DFT results

Calculations on Ag_{Ca} (site 1 of 3) in CaZnO2 (space group P3m1, No. 156) (substituted fraction x = 1/12) with vdW-DF-C09 (remark: doubtful: it includes the strain energy of another functional's geometry) yield a substitution energy of 6.54 eV. With SevenNet-0 (machine-learned potential), we obtain for As_{Se} (site 3 of 4) in MgZn4SSe4 (space group Cm, No. 8) (substituted fraction x = 1/12) a substitution energy of 1.92 eV. With rSCAN, we obtain for La_{Ba} in BaCuRuAs2 (space group I-4m2, No. 119) (substituted fraction x = 1/5) (remark: doubtful: it includes the strain energy of another functional's geometry) a substitution energy of -0.02 eV. With PET-OMat-S (machine-learned potential), we obtain for P_{S} in Hf2SSeTe2 (space group P3m1, No. 156) (substituted fraction x = 1/4) (remark: doubtful: it includes the strain energy of another functional's geometry) a substitution energy of 1.61 eV. With DFT (LDA), we obtain for Ga_{Si} (site 3 of 4) in Ge2Si (space group P3m1, No. 156) (substituted fraction x = 1/12) (remark: doubtful: it includes the strain energy of another functional's geometry) a substitution energy of 0.00 eV. Calculations on Nb_{Hf} in HfTiSi2 (space group P2_1/m, No. 11) (substituted fraction x = 1/8) with revPBE (remark: doubtful: it includes the strain energy of another functional's geometry) yield a substitution energy of 0.36 eV. With LAK, we obtain for Si substituting for P in In4N3P (space group P-43m) (1 in 4) (remark: doubtful: it includes the strain energy of another functional's geometry) a substitution energy of 2.93 eV. Calculations on In_{Ge} (site 5 of 6) in Ge3Si (space group P3m1, No. 156) (substituted fraction x = 1/24) with rev-vdW-DF2 (remark: doubtful: it includes the strain energy of another functional's geometry) yield a substitution energy of 0.81 eV. Calculations on In_{Mo} in WMoSSe3 (space group P3m1, No. 156) (substituted fraction x = 1/4) with PBE+D3(BJ) yield a substitution energy of 4.69 eV. With DFT (LDA), we obtain for Cl_{Se} (site 3 of 4) in TiSnSe4 (space group P3m1, No. 156) (substituted fraction x = 1/16) (remark: doubtful: it includes the strain energy of another functional's geometry) a substitution energy of -1.16 eV. With DFT-PBE, we obtain for C_{N} (4-fold site) in AlBN2 (space group Pm, No. 6) (substituted fraction x = 1/16) (remark: doubtful: it includes the strain energy of another functional's geometry) a substitution energy of 3.63 eV. With DFT-r2SCAN, we obtain for K_{Ba} (9-fold site) in Ba4Ti2PtO10 (space group Cmce, No. 64) (substituted fraction x = 1/8) (remark: doubtful: it includes the strain energy of another functional's geometry) a substitution energy of 3.88 eV.